First-principles data

HSE06 ΔSCF on r2SCAN+rVV10 geometries predicts that an O atom (bonded to C) of intact adsorbed Co(CO)3(NO) on hydroxylated m-HfO₂(-111) with terminal and bridging OH coverages of 2.3 and 2.3 nm⁻² (coverage 0.76 per nm²) (remark: its lab check passed, but had no case like this; a bond of the surface opens) has an EB(O 1s) (adsorbate-free surface E_vac = 0, calibrated to one experimental line) of 538.55 eV and a ΔEB(O 1s) relative to the substrate line of 3.35 eV.
HSE06 ΔSCF on r2SCAN+rVV10 geometries predicts that an O atom (in CHMnO2; bonded to C; accepting an H bond from O) of the adsorbed product of the step O-Mn(EtCp)* + HCOOH → O-Mn(O2CH)* + EtCpH (earlier: Mn(EtCp)2 binds at O-H and loses EtCp as EtCpH) on α-cristobalite SiO2(101) with 4.9 single silanols per nm² (coverage 0.61 per nm²) (remark: its lab check passed, but had no case like this; the product may have lower forms) has an EB(O 1s) (adsorbate-free surface E_vac = 0, calibrated to one experimental line) of 537.76 eV and a ΔEB(O 1s) relative to the substrate line of -0.19 eV.